Simulation summary

SrMnNiAs2 in #119 / r2SCAN / 11 component of the elastic stiffness tensor in Voigt notation 121 GPa / 12 component of the elastic stiffness tensor in Voigt notation 27.4 GPa / 13 component of the elastic stiffness tensor in Voigt notation 45.7 GPa / 33 component of the elastic stiffness tensor in Voigt notation 69.7 GPa / 44 component of the elastic stiffness tensor in Voigt notation 25.7 GPa / 66 component of the elastic stiffness tensor in Voigt notation 29.9 GPa
Sc5ZrZn6 in Cmmm / r2SCAN / 11 component of the elastic stiffness tensor in Voigt notation 170 GPa / 12 component of the elastic stiffness tensor in Voigt notation 17.6 GPa / 13 component of the elastic stiffness tensor in Voigt notation 71.8 GPa / 22 component of the elastic stiffness tensor in Voigt notation 172 GPa / 23 component of the elastic stiffness tensor in Voigt notation 69.7 GPa / 33 component of the elastic stiffness tensor in Voigt notation 118 GPa
MgBeS2 in #8 / r2SCAN / 46 component of the elastic stiffness tensor in Voigt notation 10.1 GPa
AgScCr2O8·2H2O in P-1 / r2SCAN / 44 component of the elastic stiffness tensor in Voigt notation 14.7 GPa / 55 component of the elastic stiffness tensor in Voigt notation 29.6 GPa / 66 component of the elastic stiffness tensor in Voigt notation 15.2 GPa / 14 component of the elastic stiffness tensor in Voigt notation 2.1 GPa / 15 component of the elastic stiffness tensor in Voigt notation 1.5 GPa / 16 component of the elastic stiffness tensor in Voigt notation -5.2 GPa
Rh5Ge7 in I4mm / r2SCAN / 11 component of the elastic stiffness tensor in Voigt notation 239 GPa / 12 component of the elastic stiffness tensor in Voigt notation 130 GPa / 13 component of the elastic stiffness tensor in Voigt notation 114 GPa / 33 component of the elastic stiffness tensor in Voigt notation 236 GPa / 44 component of the elastic stiffness tensor in Voigt notation 51.9 GPa / 66 component of the elastic stiffness tensor in Voigt notation 93.8 GPa
Sc4SiTe2Se in #10 / r2SCAN / 44 component of the elastic stiffness tensor in Voigt notation 59.1 GPa / 55 component of the elastic stiffness tensor in Voigt notation 57.1 GPa / 66 component of the elastic stiffness tensor in Voigt notation 49.2 GPa / 15 component of the elastic stiffness tensor in Voigt notation -15.0 GPa / 25 component of the elastic stiffness tensor in Voigt notation 15.8 GPa / 35 component of the elastic stiffness tensor in Voigt notation -0.1 GPa
MgGaCrS4 in #74 / r2SCAN / 11 component of the elastic stiffness tensor in Voigt notation 143 GPa / 12 component of the elastic stiffness tensor in Voigt notation 38.9 GPa / 13 component of the elastic stiffness tensor in Voigt notation 71.7 GPa / 22 component of the elastic stiffness tensor in Voigt notation 144 GPa / 23 component of the elastic stiffness tensor in Voigt notation 70.0 GPa / 33 component of the elastic stiffness tensor in Voigt notation 116 GPa
C7H8ClN3O4 in #9 / r2SCAN+rVV10 / 46 component of the elastic stiffness tensor in Voigt notation 1.6 GPa
HfZr2S6 in #12 / r2SCAN+rVV10 / 46 component of the elastic stiffness tensor in Voigt notation 21.9 GPa
Sc3Pt2Ga3 in #189 / r2SCAN / 11 component of the elastic stiffness tensor in Voigt notation 157 GPa / 12 component of the elastic stiffness tensor in Voigt notation 93.8 GPa / 13 component of the elastic stiffness tensor in Voigt notation 87.1 GPa / 33 component of the elastic stiffness tensor in Voigt notation 132 GPa / 44 component of the elastic stiffness tensor in Voigt notation 70.2 GPa
ZnMo2O7 in #4 / r2SCAN / 46 component of the elastic stiffness tensor in Voigt notation 0.4 GPa
Y2ScZrN4 in P2/m / r2SCAN / 44 component of the elastic stiffness tensor in Voigt notation 155 GPa / 55 component of the elastic stiffness tensor in Voigt notation 154 GPa / 66 component of the elastic stiffness tensor in Voigt notation 146 GPa / 15 component of the elastic stiffness tensor in Voigt notation -4.1 GPa / 25 component of the elastic stiffness tensor in Voigt notation 2.7 GPa / 35 component of the elastic stiffness tensor in Voigt notation -1.6 GPa
BaSnSi2O6 in #63 / r2SCAN / 44 component of the elastic stiffness tensor in Voigt notation 37.6 GPa / 55 component of the elastic stiffness tensor in Voigt notation 37.1 GPa / 66 component of the elastic stiffness tensor in Voigt notation 23.5 GPa
MnGeSe3 in R-3 / r2SCAN+rVV10 / 15 component of the elastic stiffness tensor in Voigt notation 0.9 GPa
SrNiS2 in #129 / r2SCAN / 11 component of the elastic stiffness tensor in Voigt notation 98.9 GPa / 12 component of the elastic stiffness tensor in Voigt notation 59.3 GPa / 13 component of the elastic stiffness tensor in Voigt notation 22.4 GPa / 33 component of the elastic stiffness tensor in Voigt notation 119 GPa / 44 component of the elastic stiffness tensor in Voigt notation 16.3 GPa / 66 component of the elastic stiffness tensor in Voigt notation 49.8 GPa
ordered Ta0.5Nb0.5As2 in #8 / r2SCAN / 44 component of the elastic stiffness tensor in Voigt notation 126 GPa / 55 component of the elastic stiffness tensor in Voigt notation 97.0 GPa / 66 component of the elastic stiffness tensor in Voigt notation 87.5 GPa / 15 component of the elastic stiffness tensor in Voigt notation 0.2 GPa / 25 component of the elastic stiffness tensor in Voigt notation 15.7 GPa / 35 component of the elastic stiffness tensor in Voigt notation -4.8 GPa
Cu2(SeO3)2·H2O in #14 / r2SCAN / 46 component of the elastic stiffness tensor in Voigt notation 1.6 GPa
Cs3GeF7 in #127 / r2SCAN / 11 component of the elastic stiffness tensor in Voigt notation 30.9 GPa / 12 component of the elastic stiffness tensor in Voigt notation 23.2 GPa / 13 component of the elastic stiffness tensor in Voigt notation 20.8 GPa / 33 component of the elastic stiffness tensor in Voigt notation 50.5 GPa / 44 component of the elastic stiffness tensor in Voigt notation 16.5 GPa / 66 component of the elastic stiffness tensor in Voigt notation 14.9 GPa
Pt9InAl2 in #123 / r2SCAN / 11 component of the elastic stiffness tensor in Voigt notation 317 GPa / 12 component of the elastic stiffness tensor in Voigt notation 200 GPa / 13 component of the elastic stiffness tensor in Voigt notation 192 GPa / 33 component of the elastic stiffness tensor in Voigt notation 318 GPa / 44 component of the elastic stiffness tensor in Voigt notation 99.4 GPa / 66 component of the elastic stiffness tensor in Voigt notation 105 GPa
Na2BaSi4 in #46 / r2SCAN / 11 component of the elastic stiffness tensor in Voigt notation 48.9 GPa / 12 component of the elastic stiffness tensor in Voigt notation 20.0 GPa / 13 component of the elastic stiffness tensor in Voigt notation 20.7 GPa / 22 component of the elastic stiffness tensor in Voigt notation 43.0 GPa / 23 component of the elastic stiffness tensor in Voigt notation 17.4 GPa / 33 component of the elastic stiffness tensor in Voigt notation 49.7 GPa
C4H16In2N2S7Sb2 in C2/c / r2SCAN+rVV10 / 46 component of the elastic stiffness tensor in Voigt notation -1.9 GPa
CaLa2Cu4Si4 in #71 / r2SCAN / 44 component of the elastic stiffness tensor in Voigt notation 59.3 GPa / 55 component of the elastic stiffness tensor in Voigt notation 56.4 GPa / 66 component of the elastic stiffness tensor in Voigt notation 49.2 GPa
AgPdGaO4 in Imma / r2SCAN / 11 component of the elastic stiffness tensor in Voigt notation 215 GPa / 12 component of the elastic stiffness tensor in Voigt notation 118 GPa / 13 component of the elastic stiffness tensor in Voigt notation 129 GPa / 22 component of the elastic stiffness tensor in Voigt notation 261 GPa / 23 component of the elastic stiffness tensor in Voigt notation 154 GPa / 33 component of the elastic stiffness tensor in Voigt notation 201 GPa
BaRh(BO3)2 in #148 / r2SCAN / 15 component of the elastic stiffness tensor in Voigt notation -16.2 GPa
HoCoGa5 in #123 / r2SCAN / 11 component of the elastic stiffness tensor in Voigt notation 195 GPa / 12 component of the elastic stiffness tensor in Voigt notation 39.9 GPa / 13 component of the elastic stiffness tensor in Voigt notation 56.7 GPa / 33 component of the elastic stiffness tensor in Voigt notation 190 GPa / 44 component of the elastic stiffness tensor in Voigt notation 58.4 GPa / 66 component of the elastic stiffness tensor in Voigt notation 53.9 GPa
PrRh2Ge2 in I4/mmm / r2SCAN / 11 component of the elastic stiffness tensor in Voigt notation 217 GPa / 12 component of the elastic stiffness tensor in Voigt notation 103 GPa / 13 component of the elastic stiffness tensor in Voigt notation 92.6 GPa / 33 component of the elastic stiffness tensor in Voigt notation 178 GPa / 44 component of the elastic stiffness tensor in Voigt notation 80.8 GPa / 66 component of the elastic stiffness tensor in Voigt notation 98.9 GPa
Ba2SnSbAs in P21/m / r2SCAN+rVV10 / 44 component of the elastic stiffness tensor in Voigt notation 5.8 GPa / 55 component of the elastic stiffness tensor in Voigt notation 10.8 GPa / 66 component of the elastic stiffness tensor in Voigt notation 6.0 GPa / 15 component of the elastic stiffness tensor in Voigt notation 5.4 GPa / 25 component of the elastic stiffness tensor in Voigt notation -1.3 GPa / 35 component of the elastic stiffness tensor in Voigt notation -3.5 GPa
AlV4Se8 in #216 / r2SCAN / 11 component of the elastic stiffness tensor in Voigt notation 113 GPa / 12 component of the elastic stiffness tensor in Voigt notation 45.4 GPa / 44 component of the elastic stiffness tensor in Voigt notation 46.9 GPa
EuPtSn in #62 / r2SCAN / 44 component of the elastic stiffness tensor in Voigt notation 41.2 GPa / 55 component of the elastic stiffness tensor in Voigt notation 24.3 GPa / 66 component of the elastic stiffness tensor in Voigt notation 30.6 GPa
Sr8RhAgAu2 in #10 / r2SCAN / 46 component of the elastic stiffness tensor in Voigt notation 0.0 GPa
VP2O7 in #4 / r2SCAN+U / 44 component of the elastic stiffness tensor in Voigt notation 79.5 GPa / 55 component of the elastic stiffness tensor in Voigt notation 38.5 GPa / 66 component of the elastic stiffness tensor in Voigt notation 57.9 GPa / 15 component of the elastic stiffness tensor in Voigt notation -26.4 GPa / 25 component of the elastic stiffness tensor in Voigt notation -37.8 GPa / 35 component of the elastic stiffness tensor in Voigt notation -22.5 GPa
IrZn in C2/m / r2SCAN / 11 component of the elastic stiffness tensor in Voigt notation 333 GPa / 12 component of the elastic stiffness tensor in Voigt notation 140 GPa / 13 component of the elastic stiffness tensor in Voigt notation 162 GPa / 22 component of the elastic stiffness tensor in Voigt notation 388 GPa / 23 component of the elastic stiffness tensor in Voigt notation 148 GPa / 33 component of the elastic stiffness tensor in Voigt notation 319 GPa